Simulation summary

At the HSE06 level, Bi2Ag4O5 in #52 shows a calculated energy gap of 2.94 eV. According to r²SCAN+rVV10, HfK2Te3 in #11 has a calculated energy gap of 0.91 eV.